Calculated properties

θ-Al₂O₃ (C2/m, No. 12), magnesium–hydrogen defect pair (Mg_{Al}–Hᵢ), charge -1, spin 1/2, on the Al site with 6 O at a mean 1.93 Å, about C1 symmetry, nucleus: O with 3 Al at 1.77 to 1.87 Å, 2.26 Å from the atom with the most spin; PBEsol on HSE06 geometries (remark: this charge is never the stable one); ¹⁷O isotropic hyperfine coupling constant: -33.7 MHz; electron–nuclear dipolar coupling constant T for ¹⁷O (A∥ = A_iso + 2T): -5.74 MHz; ¹⁷O quadrupolar coupling constant C_Q: 2.83 MHz; Voronoi atomic spin population ρ: 0.035 electrons
a-InGaZnO (In:Ga:Zn = 3:2:1), O atom (bonded to 3 In; to 4 In without the defect; 3.61 Å from the defect) at interstitial H (charge -1; as a hydroxyl; nearest metals In at 2.5 Å, In at 2.6 Å, Ga at 2.6 Å, In at 2.6 Å and In at 2.8 Å); r²SCAN (remark: not checked against measurements; a learned potential made the glass; it may ionize in a larger cell; metals trap two of the electrons, and in HSE06 such forms are almost never as stable as charge +1; without the cell's charged background, about 0.2 eV higher per unit of positive charge; with the core hole its sign may differ); initial-state ΔBE(O 1s) vs. the O mean in the defect-free film: -0.78 eV; O 1s binding energy shift without final-state effects, relative to the same atom in the absence of the defect: -0.57 eV
clean NiSi(010) surface (indexed in Pnma with b as the shortest axis), C atom (bonded to H and 2 C, and to Si of the surface; one of 2 alike) of intact adsorbed CpH, coverage 0.89 × 10¹⁴ cm⁻²; RPBE ΔSCF on r²SCAN+rVV10 geometries (remark: not checked against measurements; the thin slab distorts; the surface is metastable, as it has a lower form); core-level C 1s binding-energy shift (relative to C bonded to H and 2 C in gaseous CpH, C-C 1.35 to 1.49 Å, after adding the adsorbate-free surface's work function): -1.39 eV
cyclo[CH(O)CHCHCHCH]* → C5H5* + O* on the Rh(100) surface; harmonic transition-state theory on rev-vdW-DF2 (remark: this method missed its lab check on barriers); decadic logarithm of the forward rate coefficient in s⁻¹ at 200 °C: 6.7; decadic logarithm of the forward rate coefficient in s⁻¹ at 300 °C: 7.9; decadic logarithm of the forward rate coefficient in s⁻¹ at 400 °C: 8.7; 300 °C reverse rate constant per site at unit coverages, log10(k/s⁻¹): -1.1
N-decorated O vacancy near the interface of amorphous ZrO₂ on amorphous SiO₂, distance from interface 1 into the amorphous ZrO₂: 1.2 Å; HSE (remark: one site in one model); total spin moment in charge state 0: 1 μB; shortest bond length of the N atom, to Zr, charge state 0: 2.151 Å; Q(N) from IAO analysis, charge state 0: -0.70 e; Hirshfeld spin moment of the N atom carrying the most spin, charge state 0: 0.75 μB
process HOCl + SiH(SiH₃)(OSiH₃)₂ → HCl + Si(OH)(SiH₃)(OSiH₃)₂ in the aqueous phase, undissociated solutes at 1 mol L⁻¹ in pure water, no explicit solvent molecules; ωB97M-V/C-PCM//B3LYP-D4 (remark: checked against only a few measurements); Gibbs free energy of reaction at 25 °C: -364.5 kJ/mol
hafnium boride HfB₂ (P6/mmm, No. 191), AlB₂-type crystal, [11̄00] shear loading on (0001), cell otherwise free to relax; RPBE (remark: the same calculation in r2SCAN missed its lab check; in r2SCAN an instability sets in before the peak); ideal shear strength τ_max (first peak of true stress vs. strain): 39.8 GPa
transition state in the aqueous oxidation of the Si-H bond of Si(SiH3)3-H (a cluster model of silicon) by HO2⁻, 6 further explicit waters, etchant at 1 mol/L, one-step oxidation; at this point: Si-O forms, H-O forms, Si-H breaks and O-O breaks; B3LYP-D4/C-PCM; Si–H distance to the leaving group: 1.581 Å; imaginary frequency (absolute value): 662 1/cm; length of the partially formed Si-O bond: 1.815 Å; bond angle between the attacking and departing groups: 59 degrees
OH-capped Si(111) with 7.8 OH per nm² swapped for Cl (one OH on every top Si before exchange), reaction OH(surface) + 1/2 Cl2(g) → Cl(surface) + 1/2 O2(g) + 1/2 H2(g), 1.15 nm² slab cell; rev-vdW-DF2//r²SCAN+rVV10 (remark: r2SCAN+rVV10 missed its lab check on metals); mean energy of reaction for building up this coverage from zero: 1.41 eV
m-HfO₂, calcium–copper defect pair (Ca_{Hf}–Cuᵢ), charge 0, spin 1/2, about C1 symmetry, nucleus: O with 1 Cu at 1.90 Å, 2 Hf at 2.05 to 2.13 Å and 1 Ca at 2.32 Å, 1.9 Å from the atom with the most spin; r²SCAN on HSE06 geometries (remark: in a test radical the isotropic part was over 25% off the all-electron value); ¹⁷O isotropic hyperfine coupling constant: -37.8 MHz; electron–nuclear dipolar coupling constant T for ¹⁷O (A∥ = A_iso + 2T): -18.2 MHz
a free-standing (10-10) film of 10 cation layers cut from α (corundum, R-3c) Ga2O3, indexed on a 5.0 × 5.0 × 13.4 Å cell, bare; r²SCAN+rVV10 (remark: not checked against measurements); effective coordination number (ECN) in cation layer 1 from the surface, top and bottom averaged: 3.8; effective coordination number (ECN) in cation layer 2 from the surface, top and bottom averaged: 5.4; effective coordination number (ECN) in cation layer 3 from the surface, top and bottom averaged: 5.5; effective coordination number (ECN) in cation layer 4 from the surface, top and bottom averaged: 5.6; effective coordination number (ECN) in cation layer 5 from the surface, top and bottom averaged: 5.8
metathesis reaction TaH₂F₃ + BH₃ → TaH₃F₂ + BH₂F in the gas phase; CCSD(T)//ωB97X-D3(BJ) (remark: not checked against measurements); ΔH of reaction at 298 K: 16.3 kJ/mol
hafnon (HfSiO₄), hafnium-site manganese (Mn_{Hf}), charge -2, spin 5/2, about D2d symmetry, nucleus: Si with 4 O at 1.60 to 1.64 Å, 3.0 Å from the atom with the most spin, mean of 2 alike; DD-PBE0 on HSE06 geometries (remark: the isotropic part lacks core polarization); Si-29 contact hyperfine constant: 0.15 MHz; axial spin-dipolar term b of the ²⁹Si A-tensor (A∥ = a_iso + 2b): -0.55 MHz
indium zinc oxide (amorphous, 5 In per 1 Zn), O atom (bonded to 3 In; to 4 In without the defect; 3.15 Å from the defect) at an O vacancy holding one H (charge -1; as H on metal; the missing O was bonded to 3 In; nearest metals In at 1.7 Å, In at 1.9 Å, In at 2.3 Å, Zn at 3.0 Å and In at 3.8 Å); LAK on r²SCAN geometries (remark: such values missed their lab check; a learned potential made the glass; it may ionize in a larger cell; metals trap two of the electrons, and in HSE06 such forms are almost never as stable as charge +1); ¹⁷O C_Q: 3.70 MHz
short-circuited WN(0001)/Ga₀.₆₇Sc₀.₃₃N(0001)/WN(0001) capacitor with a wurtzite film and W-terminated electrodes, 8 cation planes thick, ordered alloy with zigzag chains of the rarer cation, NiAs-type WN strained to fit the film, single domain, at the interface that the polarization points toward; r²SCAN+rVV10 (remark: not checked against measurements; an interface reacted; the film reconstructed here); Sc(film)–W(electrode) contacts per unit interface area: 14.1 per nm²; smallest interatomic separation between film-side Sc and electrode-side W: 2.95 Å; average Sc–W contact length (Sc in the film, W in the electrode): 3.43 Å
ZrSi2 (Cmcm), Pd migration by the vacancy mechanism, on Si's site, paired with a vacancy of Si, axes c < a < b; r²SCAN (remark: not checked against measurements); impurity–vacancy binding energy (positive if attractive): -0.26 eV
w-AlN, zirconium–vacancy defect pair (Zr_{Al}–Vac_{N}), charge 0, spin 1, about Cs symmetry, nucleus: N with 4 Al at 1.88 to 1.92 Å, 3.64 Å from the atom with the most spin, mean of 2 alike; HSE; ¹⁴N isotropic hyperfine coupling constant: 8.21 MHz; ¹⁴N dipolar HFCC A_dip (A∥ = A_iso + 2A_dip): 1.09 MHz; C_Q(¹⁴N): 0.17 MHz; EFG asymmetry parameter η: 0.27; Voronoi atomic spin population ρ: 0.047 electrons; net s-electron spin within the atom's projector augmented-wave sphere: 0.006 electrons
an O vacancy near the interface of amorphous SiO2 on β-Ga2O3(-201), 5.1 Å into the amorphous SiO2 from interface 1, total charge 0, reaction: Si-Si + H2 → Si-H + H-Si; HISS (remark: one path at one site in one model; not checked against measurements); apparent activation energy relative to the separated neutral site and gas-phase H₂: 2.46 eV; FS energy referenced to the separated reactants, neutral site and gas-phase H₂: -0.42 eV
HfN/o-ZrO₂/HfN stack in short circuit ((001)-oriented Pca2_1 film, N-terminated (111) electrodes), 8-cation-layer film, NaCl-type HfN coherently strained to it, single domain, atomically abrupt interfaces, cubic fluorite as the polarization reference; r²SCAN+rVV10 (remark: not checked against measurements; an electrode reconstructed); zero-field out-of-plane polarisation of the structure at the film centre, referenced to the cubic fluorite phase: 57.0 μC/cm²; electric flux density D at mid-thickness of the film: 57.2 μC/cm²; out-of-plane strain ε_33 at the film's midplane (reference: bulk at the same in-plane lattice): -0.7 %
splitting of chemisorbed CH₂NH into adsorbed CHNH and a hydrogen adatom on Al-terminated NiAl(100); r²SCAN+rVV10//rev-vdW-DF2 (remark: not checked against measurements); energy of reaction with all species adsorbed separately: -0.23 eV
a-InGaZnO (In:Ga:Zn = 5:1:6), Zn atom (bonded to 4 O; 3.71 Å from the defect) at two interstitial H from a split H2 (charge 0; as one H on metal and a hydroxyl; the metals nearest to either H are Zn at 1.7 Å, Zn at 1.8 Å, In at 2.7 Å, Zn at 2.7 Å and Zn at 2.7 Å); r²SCAN (remark: such values missed their lab check; a learned potential made the glass); ⁶⁷Zn quadrupolar coupling constant C_Q: 42.4 MHz; EFG asymmetry parameter η: 0.88
reaction of RuCl₂(CO)₃ with N₂H₄ to form Ru(NH₂NH)Cl(CO)₃ and HCl in the gas phase; transition-state theory with Eckart tunneling on ωB97M-V//ωB97X-D3(BJ) (remark: this method missed its lab check on rates; overstated, as the saddle lies below the reactants; the pair may be trapped as a complex); log10 of the ratio of reaction rate to collision rate at 100 °C in the high-pressure limit: -1.4; log10 of the ratio of reaction rate to collision rate at 200 °C in the high-pressure limit: -2.2; log10 of the ratio of reaction rate to collision rate at 300 °C in the high-pressure limit: -2.8; log10 of the ratio of reaction rate to collision rate at 400 °C in the high-pressure limit: -3.2
C diffusing along the (112̄1)[11̄00] STGB of hcp Ru; GGA-PBEsol (remark: the same calculation in r2SCAN missed its lab check); migration activation energy E_m of the C interstitial along [11̄00]: 1.23 eV; migration activation energy E_m of the C interstitial along [112̄6̄]: 1.23 eV
NbN (P-6m2), Zn migration by the vacancy mechanism, on Nb's site, paired with a vacancy of Nb; r²SCAN; Bader charge on Zn at the saddle point: 0.96 e; magnetic moment of Zn at the transition state: 0.03 μB; V_rel (saddle point): -2.9 Å^3; minimum Zn-N distance at the transition state: 2.23 Å; minimum Zn-Nb distance at the transition state: 2.79 Å